First-principles data

compound, symmetry, method, remark, effective mass of electrons [mₑ]
ordered ZnSe0.5Te0.5, I-42d, DFT (r2SCAN), -, 0.12
Mg2YNbO6, R3, DFT (r2SCAN), doubtful, 2.14
aluminium tetraoxycarbide, I-4, HISS, -, 0.39
Cs2NaGaI4, P2/m, DFT (PBEsol), -, 0.50
Fr2CsK3Cl6, C2/m, DFT (PBEsol), -, 0.39
potassium indium double tungstate, P-3m1, optB88-vdW, doubtful, 1.54
CaB2GeO6, R-3, DFT (PBEsol), -, 1.36
Rb2CdFCl3, Immm, hybrid DFT (HSE06), -, 0.46
H5NCl2, Imm2, DFT (LDA), -, 0.42
NaLiZnTe2, P3m1, DFT (PBEsol), -, 0.11
ZrSn2Se6, P-3m1, r2SCAN+D3(BJ)-ATM, -, 0.43
Ga3AlSbP3, Pm, hybrid DFT (HSE06), doubtful, 0.21
ordered Cd0.25Hg0.5Zn0.25Te0.75S0.25, Cm, DFT (r2SCAN), doubtful: the gap is so narrow that the bands may be inverted, 0.04
LiSi2P3, Imm2, SCAN+rVV10, -, 0.32
MgHgZnTe3, Cm, TASK, -, 0.17
ScGaO3, R32, TASK, doubtful, 1.23